formula & method & remark & result \\
\hline
Ni-for-S substitution in a freestanding 2H-phase MoS₂ monolayer & rev-vdW-DF2 & a lower bound, as the guest's own compounds aren't counted; not checked against measurements & defect formation energy in the neutral charge state, Mo-rich limit, bulk fcc Ni as the Ni reservoir 1.98 eV; defect formation energy in the neutral charge state, S-rich limit, bulk fcc Ni as the Ni reservoir 3.32 eV \\
N on Se's site beside a vacancy of Se across the layer in free-standing monolayer 2H-MoSe2 & r2SCAN+rVV10 & a lower bound, as the guest's own compounds aren't counted; not checked against measurements & formation energy of the neutral defect under Mo-rich conditions, with μ_N referenced to N₂ gas 1.20 eV; formation energy of the neutral defect under Se-rich conditions, with μ_N referenced to N₂ gas 3.25 eV \\
S-substitutional Cl in freestanding ML 1T-HfS₂ & rev-vdW-DF2 & depends on the cell's size; a lower bound, as the guest's own compounds aren't counted; not checked against measurements & formation energy of the neutral defect under Hf-rich conditions, with μ_Cl referenced to Cl₂ gas -2.70 eV; formation energy of the neutral defect under S-rich conditions, with μ_Cl referenced to Cl₂ gas -0.35 eV \\
copper ad-atom on a free-standing single sheet of hexagonal BN & rev-vdW-DF2 & not checked against measurements & E_f(q = 0), μ_Cu = μ(fcc Cu) 3.23 eV \\
Ge on W's site in free-standing monolayer 2H-WS2 & rev-vdW-DF2 & not checked against measurements & formation energy when neutral (from diamond-structure Ge and bcc W) 5.16 eV \\
P at the S site of monolayer GeS in its puckered, phosphorene-type phase (free-standing) & rev-vdW-DF2 & not checked against measurements & formation energy when neutral (from black P and α-S) 1.68 eV \\
free-standing SnO monolayer with C at the O site & DFT-HSE06 & a lower bound, as the guest's own compounds aren't counted; not checked against measurements & ΔHf of the neutral defect, Sn-rich, C referenced to graphite 4.51 eV; ΔHf of the neutral defect, O-rich, C referenced to graphite 6.86 eV \\
iron atom replacing tungsten next to a missing selenium atom in a free-standing 2H-WSe₂ monolayer & DFT-HSE06 & a hybrid suits the metal reservoir poorly; a lower bound, as the guest's own compounds aren't counted; not checked against measurements & neutral dopant formation energy in W-rich conditions with bcc Fe as the dopant reference 3.72 eV; neutral dopant formation energy in Se-rich conditions with bcc Fe as the dopant reference 2.74 eV \\